Simulation summary

compound, space group, system, functional, result
Ta2NbCN2(010) slab, Amm2, 4.6 Å slab, r2SCAN, mean distance to the nearest neighbour 2.001 Å; distance between the film's outermost nuclei 3.729 Å; shortest distance between two atoms 1.955 Å
Mn2PAs, Pmc21, "(010) surface, 17.7 Å film", PBEsol, mean distance to the nearest neighbour 2.273 Å; distance between the film's outermost nuclei 16.54 Å; shortest distance between two atoms 2.182 Å
BaAg2S2(11-20) slab, P-3m1, 8.8 Å slab, PBE, mean distance to the nearest neighbour 2.665 Å; distance between the film's outermost nuclei 6.654 Å; shortest distance between two atoms 2.509 Å
NbCo2Al, P4/mmm, "(110) surface, 7.8 Å film", r2SCAN, mean distance to the nearest neighbour 2.479 Å; distance between the film's outermost nuclei 6.141 Å; shortest distance between two atoms 2.415 Å
PbCa2F6, P-3m1, "(10-10) surface, 6.8 Å film", PBEsol, mean distance to the nearest neighbour 2.232 Å; distance between the film's outermost nuclei 5.838 Å; shortest distance between two atoms 2.090 Å
L10 NiFe(110) slab, P4/mmm, 7.0 Å slab, PBEsol, mean distance to the nearest neighbour 2.429 Å; distance between the film's outermost nuclei 5.204 Å; shortest distance between two atoms 2.421 Å
diindium trioxide, -, "thin film exposing the (0001) face, ca. 10 Å thick, outermost indium exchanged for scandium", PBEsol, mean distance to the nearest neighbour 2.079 Å; height between the outermost atoms 7.226 Å; distance from a replaced site to the nearest atom of the rest of the film 2.003 Å
TaNbP2, Pc, "(010) surface, 4.7 Å film", PBEsol, mean distance to the nearest neighbour 2.482 Å; distance between the film's outermost nuclei 3.801 Å; shortest distance between two atoms 2.443 Å
Cs4CdAsP(11-20) slab, R3m, 6.2 Å slab, r2SCAN, mean distance to the nearest neighbour 3.058 Å; distance between the film's outermost nuclei 4.199 Å; shortest distance between two atoms 2.394 Å
GeSb2Se4(11-20) slab, R-3m, 9.6 Å slab, PBEsol, mean distance to the nearest neighbour 2.543 Å; distance between the film's outermost nuclei 8.350 Å; shortest distance between two atoms 2.339 Å
ZrCo6Ge6(10-11) slab, P6/mmm, 3.8 Å slab, PBE, mean distance to the nearest neighbour 2.338 Å; distance between the film's outermost nuclei 4.414 Å; shortest distance between two atoms 2.246 Å
Sc2BiO4Br(101) slab, P4/mmm, 7.2 Å slab, PBEsol, mean distance to the nearest neighbour 2.089 Å; distance between the film's outermost nuclei 6.243 Å; shortest distance between two atoms 1.904 Å
IrCoSi2(001) slab, P2_1, 13.9 Å slab, PBE, mean distance to the nearest neighbour 2.364 Å; distance between the film's outermost nuclei 12.20 Å; shortest distance between two atoms 2.298 Å
SrFI, P4/nmm, "sheet, 1 layer", PBE+D3(BJ), mean distance to the nearest neighbour 2.810 Å; height between the outermost atoms 6.076 Å; lattice constant a 4.207 Å
C54 TiGe2, Fddd, "(001) surface, 8.8 Å film", PBE, mean distance to the nearest neighbour 2.640 Å; distance between the film's outermost nuclei 6.880 Å; shortest distance between two atoms 2.578 Å
MgZnSSe(11-20) slab, P3m1, 6.1 Å slab, PBE, mean distance to the nearest neighbour 2.379 Å; distance between the film's outermost nuclei 4.535 Å; shortest distance between two atoms 2.287 Å
Ga2Al2As3Sb(11-20) slab, R3m, 6.2 Å slab, PBE, mean distance to the nearest neighbour 2.503 Å; distance between the film's outermost nuclei 5.017 Å; shortest distance between two atoms 2.454 Å
NiZrP2, P4/nmm, "(100) surface, 3.6 Å film", PBE, mean distance to the nearest neighbour 2.298 Å; distance between the film's outermost nuclei 2.289 Å; shortest distance between two atoms 2.134 Å
magnesium germanium nitride(11-20) slab, R3m, 9.6 Å slab, r2SCAN, mean distance to the nearest neighbour 1.853 Å; distance between the film's outermost nuclei 8.523 Å; shortest distance between two atoms 1.724 Å
NiAs-type IrSn, P63/mmc, "(10-10) surface, 10.4 Å film", PBEsol, mean distance to the nearest neighbour 2.642 Å; distance between the film's outermost nuclei 8.576 Å; shortest distance between two atoms 2.609 Å
B1 potassium fluoride(110) slab, -, 9.4 Å slab, PBEsol, mean distance to the nearest neighbour 2.574 Å; distance between the film's outermost nuclei 7.344 Å; shortest distance between two atoms 2.551 Å
FeCo3B2(110) slab, Fmm2, 3.6 Å slab, PBE, mean distance to the nearest neighbour 1.970 Å; distance between the film's outermost nuclei 2.418 Å; shortest distance between two atoms 1.820 Å
TaNbC2, P4/mmm, "(110) surface, 6.7 Å film", PBEsol, mean distance to the nearest neighbour 2.148 Å; distance between the film's outermost nuclei 4.613 Å; shortest distance between two atoms 2.071 Å
rock-salt hafnium(IV) carbide(110) slab, Fm-3m, 8.1 Å slab, PBEsol, mean distance to the nearest neighbour 2.231 Å; distance between the film's outermost nuclei 6.418 Å; shortest distance between two atoms 2.173 Å